Simulation summary

* InScYN3 (#44): PBE bulk modulus 167 GPa
* BiSbSe3 (#160), point defect Ge_Sb, 1 in 7: PBE0 largest spin moment on one atom 0.055 μB
* Zn3CdMg2O6 (#8), point defect Li_Mg (site 2 of 2), 1 in 6: r2SCAN+D3(BJ)-ATM+SOC (remark: doubtful: it includes the strain energy of another functional's geometry) substitution energy 3.55 eV
* PtHfGe2 (#31): PBE density of states within about 0.2 eV of the Fermi level 0.387 states/eV per atom
* TeO2 (010) (#19), 7.4 Å film: PBEsol mean distance to the nearest neighbour 1.891 Å, distance between the film's outermost nuclei 6.748 Å, shortest distance between two atoms 1.823 Å
* Ge2SiN4 (#11): PBE theoretical smallest direct gap 2.862 eV
* LiGaS2 (P-3m1), (10-10) surface, 12.2 Å film: PBE+D3(BJ) (remark: doubtful: it includes the strain energy of another functional's geometry) surface energy 0.81 J/m²
* MgCd2Cl6 (P-31m), sheet, 3 layers: PET-OMAD-S+D3(BJ) (machine-learned potential) cleavage energy 0.29 J/m²
* WSe2, point defect V_W (q = 0) in a sheet, 36-atom cell, W-rich: PBE defect formation energy 5.23 eV
* Al8As2PN5 (#1), close pair: SCAN (remark: doubtful: it includes the strain energy of another functional's geometry) interaction energy of the pair (negative for attraction) -0.091 eV
* PdSe (11-20) (#194), 5.7 Å film: PBEsol surface energy 0.63 J/m²
* Ga4P2AsSb (11-20) (#160), 6.1 Å film: PBE surface energy 0.56 J/m²
* GdYBr6 (C2), sheet, 2 layers: PBE+D3(BJ) mean distance to the nearest neighbour 2.801 Å, height between the outermost atoms 9.626 Å, mean spacing of the layers 6.399 Å
* Sn2VS6 (#12), freestanding sheet, 1 layer: PBE+D3(BJ) cleavage energy 0.39 J/m²
* Al2Ga2InSb5 (11-20) (#160), 8.8 Å film: r2SCAN0+D4 theoretical band gap 1.95 eV
* Ge3Si (R3m), (11-20) surface, 5.9 Å film, hydrogen-capped: r2SCAN ionization potential 4.78 eV
* Si3As4 (P-43m): PBE+D3(BJ) bulk modulus 64 GPa
* SiGe3O8 (#5): PBE density 3.325 g/cm³, mean distance to the nearest neighbour 1.709 Å, lattice constant a 7.205 Å, lattice constant b 7.196 Å, lattice constant c 7.203 Å, β of the conventional cell 90.10 °
* GaInPAs (010) (#8), 10.3 Å film: PBE electron affinity 4.03 eV
* MnMgGe (100) (#129), 7.8 Å film: vdW-DF-C09 work function 4.03 eV
* Ge15P (#12), far pair: GFN1-xTB (tight binding) density of states within about 0.4 eV of the Fermi level 0.109 states/eV per atom, interaction energy of the pair (negative for attraction) -0.153 eV
* GaIn3As4 (#160), point defect Hg_In (site 3 of 3), 1 in 12: PBEsol (remark: doubtful: a missing or small moment may come from starting with too little spin, or none) net spin moment of the cell 0.000 μB, largest spin moment on one atom 0.000 μB
* Si2CGe (11-20) (#160), 8.4 Å film: r2SCAN (remark: doubtful: the cells may differ in a second way, such as a distortion that only some of them made, so their differences needn't come from the stated change) surface energy 0.67 J/m²
* GaInN2 (11-20) (#156), 5.0 Å film: HSE06@PBE ionization potential 6.12 eV
* Ge5Si (Cm), neutral Ge vacancy (next to 3 Ge and 1 Si), 30-atom cell, Si-rich: optB88-vdW (remark: doubtful: it includes the strain energy of another functional's geometry) defect formation energy 2.41 eV
* ZnCuS2 (010) (#26), 19.5 Å film: PW91 work function 5.72 eV
* SnSi4C3Ge2 (11-20) (#160), 7.0 Å film: WC (remark: doubtful: it includes the strain energy of another functional's geometry) surface energy 1.02 J/m²
* Nb3Ta, thin (110)-oriented layer, about 12 Å thick, with Ag for the outermost Nb: PBEsol mean distance to the nearest neighbour 2.764 Å, height between the outermost atoms 9.234 Å, distance from a replaced site to the nearest atom of the rest of the film 2.813 Å
* half-Heusler RuTaSb, point defect Sb_Ta (q = 0), 24-atom cell, from the pure elements: SevenNet-l3i5 (machine-learned potential) defect formation energy 1.14 eV
* AlB2-type ZrB2, point defect V_Zr (q = 0), 24-atom cell: PBEsol density of states within about 0.4 eV of the Fermi level 0.187 states/eV per atom
* Nb2TaN3 (#187), point defect Nb_Ta (q = 0), 24-atom cell, from the pure elements: PBE (remark: doubtful: it includes the strain energy of another functional's geometry) defect formation energy -0.05 eV
* Ga3AsSb2 (#119), point defect V_As (q = 0), 30-atom cell, from the pure elements: r2SCAN defect formation energy 3.59 eV